Calculated properties

| crystal | symmetry | system | method | remark | result |
|---|---|---|---|---|---|
| added Sb atom in a-Si2N2O | - | E_F = (E_VBM + E_CBM)/2 | HSE06 on r²SCAN geometries | not checked against measurements; a learned potential made the glass; the guest binds to a flaw of the glass in some cells | stable charge state q 1 e |
| otherwise H-terminated Si(001)-(2×1) with nonrebonded SB steps | - | reaction SiHCl3(g) → SiCl3* + H* (dissociative adsorption) at two neighbouring atoms of a step's edge (bare Si and bare Si), in-plane supercell area 4.73 nm² | r²SCAN+rVV10 | its electronic state is in doubt | zero-point energy correction to the activation energy from the adsorbed state -0.08 eV; zero-point vibrational energy (ZPVE) correction to the TS energy, relative to the separated reactants -0.07 eV |
| non-crystalline Ta2O5 with 4.7 surface OH groups per square nanometer | - | tricarbonyl(trimethylenemethane)ruthenium adsorbed on a full inhibitor layer of trimethoxy(propyl)silane (bound by Si(nPr)(OMe)3 + H* → SiC5H13O2* + CH4O; 1.6 per nm²), in-plane cell area 1.27 nm² | r²SCAN+rVV10 | not checked against measurements; one patch of a glass that a learned potential made; the slab has a lower form | adsorption energy for molecular (undissociated) adsorption, negative if favorable -0.70 eV |
| atomic N adsorbed on hydroxylated monoclinic HfO2(001), with 7.6 bridging OH per nm² | - | coverage 0.95 per nm² | RPBE-D3//r²SCAN+rVV10 | not checked against measurements; a bond of the surface opens | adsorbate binding energy E_b (more negative = stronger binding) -1.65 eV; E_ads (vs. ½ N2) 3.41 eV |
| gaseous CoS2⁺ | - | quintet, rearranged, cation of: cobalt disulfide | B2GP-PLYP-D3(BJ)//ωB97X-D3(BJ) | the triplet is spin-contaminated, so the true gap may differ much; a ground state's spin is unsure | E(triplet) − E(quintet) 0.12 eV |
| clean Si0.75Ge0.25(001)-(2×1) surface of a layer commensurate with the silicon lattice (−1.0% in-plane strain) | - | reaction SiH3CH3(g) → SiH2CH3* + H* (dissociative adsorption) at the two atoms of one dimer (bare Ge and bare Ge), in-plane supercell area 2.36 nm² | transition-state theory on HSE06-D3(BJ)//r²SCAN+rVV10 | r2SCAN+rVV10 missed its lab check on barriers; one random arrangement of the alloy | log10 k_ads→TS (k in s⁻¹) at 800 °C 9.2; log10 k_ads→TS (k in s⁻¹) at 1000 °C 9.7 |
| a-HfO2/a-In3GaZn2O8 stack | - | mean line of the regular Ga atoms inside the amorphous In3GaZn2O8 in a stack | HSE06 ΔSCF | one small model of the interface | Ga 2p binding energy relative to gas-phase GaCl3 (solid referenced to the valence band maximum of amorphous In3GaZn2O8, gas to the vacuum level) -11.26 eV |
| amorphous In2O3 | - | O atom (neighbours In at 2.13 Å (which has 5 O), In at 2.24 Å (5 O), In at 2.29 Å (5 O), In at 2.52 Å (6 O); 2.71 Å from the defect) at an O vacancy (charge +2; the missing O was bonded to 3 In; nearest metals In at 2.2 Å, In at 2.4 Å, In at 2.6 Å, In at 3.2 Å and In at 3.6 Å) | LAK ΔSCF on r²SCAN geometries | not checked against measurements; a learned potential made the glass; without the cell's charged background, about 0.2 eV higher per unit of positive charge | O 1s binding energy relative to the average for oxygen in the defect-free film 0.25 eV |
| α-cristobalite SiO2(101) with 4.9 single silanols per nm² | - | ordered monolayer of the silanetriol C7H10O3Si (O-H* + R-Si(OH)3 → O-Si(OH)2R* + H2O, R = benzyl), 4.9 molecules per nm², 2 per cell | rev-vdW-DF2 | the silanes aren't cross-linked | mean number of adsorbate–substrate bonds 1 per molecule; bond length ⟨r(Si_mol–O_surf)⟩ 1.69 angstrom |
| Si0.5Ge0.5(100)-(2×1), with one F on each dimer atom | - | etch step F(g) → F (on the site's own Si), with the surface's Si-Si parted (the first reaction of F• near the Si-Ge back bond of (*Ge)(*Si)SiF2; once the site has reacted with 1 F2), at a site where one Si atom starts bonded to F at 1.59, F at 1.59, Si at 2.34, Ge at 2.38 Å, 1.22 nm² cell | r²SCAN+rVV10 | one random arrangement of the alloy | ZPE(product) − ZPE(separated reactants) 0.07 eV |
| amorphous oxide with a metal composition of In:Ga:Zn = 4:2:3 | - | O atom (bonded to 3 In and 1 Ga; 3.06 Å from the defect) at interstitial H (charge -1; as a hydroxyl; nearest metals Ga at 2.4 Å, Zn at 2.5 Å, Ga at 2.8 Å, Ga at 2.9 Å and In at 3.0 Å) | DFT-r2SCAN | such values missed their lab check; a learned potential made the glass; it may ionize in a larger cell; metals trap two of the electrons, and in HSE06 such forms are almost never as stable as charge +1; includes a lasting rearrangement of the glass | ¹⁷O QCC (C_Q) -2.25 MHz; quadrupolar asymmetry parameter η_Q 0.72 |
| NH2/NH-terminated amorphous Si3N4 (4.3 NH2/nm², 4.3 NH/nm²) | - | reaction [C2H3O2]* + HfCp(NMe2)3 → NMe2* + [C2H3O2]Hf(C5H5)(NMe2)2 (HfCp(NMe2)3 = (cyclopentadienyl)tris(dimethylamido)hafnium) at a full inhibitor layer of acetic acid (bound by AcOH + NH2* → C2H3O2* + NH3; 4.3 per nm²), less one molecule per cell,, in-plane cell area 1.16 nm² | HSE06-D3(BJ)//r²SCAN+rVV10 | not checked against measurements; from a constrained structure, not a true saddle; its edge-sharing tetrahedra may be unusually reactive; one patch of a glass that a learned potential made; the slab has a lower form | energy of the transition state with respect to the separated reactants 0.81 eV; activation energy from the adsorbed state 1.73 eV |
| hydrogenated amorphous SiC with 42 atomic percent hydrogen (simulated as Si40C44H60) | - | one CO2 molecule, in the limiting constriction of one cell, whose centre lies 1.73 Å from the nearest atom of the undistorted network, shortest contact 2.02 Å for O···H | PBE0-D3(BJ) on r²SCAN+rVV10 geometries | not checked against measurements; the glass is a bond-switching model; for the intact gas, which may also react with the glass | bottleneck energy of the easiest permeation path through the glass, relative to the permeant in vacuum 1.04 eV; migration energy E_m (deepest site to the peak of the lowest-barrier path across the glass) 1.22 eV |
| amorphous InGaZnO4 of low density (5.24 g/cm³) | - | O atom (bonded to 1 In, 1 Ga and 1 Zn; 3.37 Å from the defect) at an O vacancy (charge +2; the missing O was bonded to 1 In, 1 Ga and 1 Zn; nearest metals Ga at 2.1 Å, In at 2.4 Å, Zn at 2.4 Å, Zn at 2.8 Å and In at 3.2 Å) | HSE06 on r²SCAN geometries | such values missed their lab check; a learned potential made the glass | ¹⁷O QCC (C_Q) 5.43 MHz |
| Si30C10O55H30 supercell representing OSG (SiCOH) with 1 terminal methyl per 3 Si | - | one He atom, saddle point at one simulation cell's bottleneck, Si9O9 ring, centered 2.13 Å from the closest atom of the pristine glass, closest contact He···H = 2.21 Å | r²SCAN+rVV10 | the glass is a bond-switching model; the top is approximate, as no saddle converged | highest harmonic eigenfrequency of the guest with the glass immobilised 270 1/cm; ω_harm of the guest (2nd highest mode, fixed host) 240 1/cm |
| model native oxide of Cu: Cu2O(100), bridging OH coverage 5.6 per nm² | - | reaction [C2H5O]* + Hf(NMe2)4 → NMe2* + [C2H5O]Hf(NMe2)3 (Hf(NMe2)4 = tetrakis(dimethylamido)hafnium) at a full inhibitor layer of ethanol (bound by EtOH + OH* → C2H5O* + H2O; 5.6 per nm²), less one molecule per cell,, in-plane cell area 1.43 nm² | r²SCAN+rVV10 | not checked against measurements; from a constrained structure, not a true saddle | energy of the transition state with respect to the separated reactants 1.54 eV; activation energy from the adsorbed state 2.22 eV |
| interfacial Si dangling bond (O₂Si back-bonds) at the Si(110)/SiO2 interface | - | 1.4 Å into the amorphous SiO2 from interface 1, total charge 0, reaction: Si• + HF → Si-F + H | r²SCAN+rVV10 | one path at one site in one model; the released atom ends up bonded, not free; more than one step, with one saddle converged; not checked against measurements | energy barrier from the initial state to the transition state 0.17 eV; activation energy of the reverse reaction 1.35 eV |
| SiClF2 adsorbed on Ni-terminated δ-Ni2Si(100) (axes b < a < c) | - | - | RPBE//rev-vdW-DF2 | the same calculation in rev-vdW-DF2 missed its lab check | reaction energy of formation from gaseous HF, SiH4, HCl and H2 -3.73 eV |
| amorphous oxide with a metal composition of In:Ga:Zn = 1:1:4 | - | O atom (neighbours Ga at 1.89 Å (which has 4 O), Zn at 1.91 Å (4 O), In at 2.13 Å (5 O); 2.3 Å from the defect) at an O vacancy (charge +2; the missing O was bonded to 1 In, 1 Ga and 1 Zn; nearest metals In at 2.3 Å, Zn at 2.5 Å, Ga at 2.7 Å, In at 3.4 Å and In at 3.5 Å) | r²SCAN with a full core hole | such values missed their lab check; a learned potential made the glass | change in oxygen K-edge X-ray absorption onset energy from that of the same atom without the defect -0.11 eV; O K-edge XAS centroid shift vs. the same atom in the defect-free structure 0.08 eV |
| bare W(110) | - | reaction Hf(NMe2)4 → C8H23HfN4* + H* (by C-H scission; Hf(NMe2)4 = tetrakis(dimethylamido)hafnium) at a full inhibitor layer of diethyl sulfide (bound by Et2S → C2H5S* + C2H5*; 2.7 per nm²), less one molecule per cell,, 1.48 nm² cell | r²SCAN+rVV10 | not checked against measurements; an unconfirmed saddle; the inhibitors move aside, over an unknown barrier | energy of the transition state with respect to the separated reactants -0.41 eV; activation energy from the adsorbed state 0.57 eV; inhibitor-induced shift in transition-state energy (inhibited minus uninhibited surface, each at its best site) 3.21 eV |
| an isolated pair of neutral Ar and Lu atoms | - | lowest electronic state found, spin-unrestricted | scalar-relativistic r²SCAN | - | ⟨S^2⟩ at 2.2 Å separation 0.84; ⟨S^2⟩ at 2.4 Å separation 0.85; ⟨S^2⟩ at 2.6 Å separation 0.91; ⟨S^2⟩ at 2.8 Å separation 0.90; ⟨S^2⟩ at 3 Å separation 0.90; ⟨S^2⟩ at 3.25 Å separation 0.89 |
| gas-phase reaction Si(NEtMe)(OMe)3 → Si(NHMe)(OMe)3 + C2H4 | - | - | ωB97M-V//PBE0-D3(BJ) | not checked against measurements | single-step enthalpy barrier at 298 K 286.1 kJ mol⁻¹; Gibbs activation energy of the one-step reaction at 298 K and 1 bar 289 kJ mol⁻¹; Gibbs activation energy of the one-step reaction at 500 K and 1 bar 289 kJ mol⁻¹; Gibbs activation energy of the one-step reaction at 700 K and 1 bar 290 kJ mol⁻¹ |
| PbO + F⁻ channel of DEA to gaseous PbOF | - | - | ωB97M-V//ωB97X-D3(BJ) | not checked against measurements; unsure, as CCSD(T) disagrees | minimum energy thermochemically required for the reaction at 0 K -0.38 eV |
| the reaction CH3CH2C(O)CHCHC* + O* → CH3CHC(O)CHCHC* + OH* on Rh(211) | - | - | rev-vdW-DF2 | - | C-H bond length in the transition state (breaking bond) 1.45 angstrom; H-O separation at the saddle point for the nascent bond 1.21 angstrom; absolute value of the transition-state imaginary frequency, frozen slab 1298 1/cm; net Bader charge of the adsorbate at the transition state -1.27 e; E_ZPE(TS) − E_ZPE(IS) -0.18 eV |
| gas-phase dissociative ionization e⁻ + SnMe3F → SnMe3 + F⁺ + 2 e⁻ | - | - | CCSD(T)//ωB97X-D3(BJ) | not checked against measurements | minimum energy thermochemically required for the reaction at 0 K 22.71 eV |
| fcc-Cu(111)/rs-TiN(001)/fcc-Cu(111) with a 4-atomic-layer TiN film | - | layers named in order from the bottom, domain matching 5:3:5 in surface cells, strain within 2.3%, close-packed rows offset in azimuth by 14° then 14° relative to the preceding layer, one lead twinned relative to the other | LAK + Landauer transport | the same calculation in r2SCAN missed its lab check on sharp joins of pure metals; an idealized interface | specific resistance 2.31 fΩ m²; average reflection probability R 72.1 %; Landauer–Büttiker conductance per unit area 0.3119 ×10¹⁵ S/m² |
| bare C54-TiSi2(001) | - | reaction Ru(tmm)(CO)3 → Ru(tmm)(CO)2* + CO* (Ru(tmm)(CO)3 = tricarbonyl(trimethylenemethane)ruthenium) at a full inhibitor layer of pyridine (bound by pyridine → C5H4N* + H*; 3.8 per nm²), less one molecule per cell,, 1.57 nm² cell, gas at 10 Pa | transition-state theory on rev-vdW-DF2//r²SCAN+rVV10 | not checked against measurements; from a constrained structure, not a true saddle; the slab has a lower form; the top may be a constrained point on the way into the layer; with estimated vibrations | log10 of the net turnover frequency in s⁻¹ at 150 °C, neglecting competing reactions -24.3; log10 of the net turnover frequency in s⁻¹ at 250 °C, neglecting competing reactions -20.1; log10 of the net turnover frequency in s⁻¹ at 350 °C, neglecting competing reactions -17.2 |
| the gas-phase dissociative electron attachment e⁻ + HfCl2(NEtMe) → HfCl2 + NEtMe⁻ | - | - | B2GP-PLYP-D3(BJ)//ωB97X-D3(BJ) | not checked against measurements; spin-contaminated | minimum energy thermochemically required for the reaction at 0 K 3.62 eV |
| Pca2₁ ZrO2 with 6.25% C on the cation sites | - | fully relaxed (zero stress), one Zr30C2O64 SQS realization, single ferroelectric domain, Voigt axes 1 ∥ long lattice vector and 3 ∥ P counted from fluorite | DFT-r2SCAN | not checked against measurements | elastic modulus C11 316 GPa; elastic modulus C22 349 GPa; elastic modulus C33 362 GPa; elastic modulus C23 120 GPa; elastic modulus C13 102 GPa; elastic modulus C12 117 GPa |
| Ru | P63/mmc | Cr on Ru's site at the coherent twin boundary on (10-11) | RPBE on r²SCAN geometries | not checked against measurements; this method finds another magnetic state | ΔE_seg (smaller-volume site in the fault plane, negative = segregation favored) -0.239 eV |
| gas-phase dissociative ionization e⁻ + SiMe2(NMe2) → SiMe2 + NMe2⁺ + 2 e⁻ | - | - | PBE0-D3(BJ)//ωB97X-D3(BJ) | not checked against measurements; a ground state's spin is unsure; the ion is taken intact, though it has a lower isomer | minimum energy thermochemically required for the reaction at 0 K 11.65 eV |
| SiH4 adsorbed on H-terminated diamond(111) (one H per surface C) | - | adsorbed as the whole molecule, 1.14 per square nanometre | CCSD(T)-corrected RPA+rSE//r²SCAN+rVV10 | not checked against measurements | adsorbate binding energy E_b (more negative = stronger binding) -0.15 eV |